Simulation summary

the reaction HCHO* → HCO* + H* on Mo(321) was studied in optB88-vdW//rev-vdW-DF2 (remark: not checked against measurements), where its reaction energy at infinite separation of the adsorbed species equals -0.40 eV.

Within r2SCAN+rVV10, the reaction C4H12NSi* + H2O → C4H13NOSi + H* at a full inhibitor layer of bis(dimethylamino)dimethylsilane (bound by SiMe2(NMe2)2 + H* → SiC4H12N* + C2H7N; 3.1 per nm²) on amorphous Ta2O5 with 4.7 OH/nm² (1.27 nm² cell) (remark: this method missed its lab check on layers' densities and losses; one patch of a glass that a learned potential made; the slab has a lower form) is found to have an adsorbed-product state energy with respect to the isolated reactants of -0.44 eV, an overall energy change of reaction from isolated reactants to isolated products of 0.56 eV and a reaction energy for desorption of the gaseous product of 1.00 eV.